According to r²SCAN, LuMgNO (space group P4/mmm) (+1% biaxial strain in the (110) plane) has an out-of-plane strain normal to (110) of -0.511 %.

At the r²SCAN level, Ag2CO3 (space group P21/m) (at 8 GPa) shows a K_0 of 121 GPa.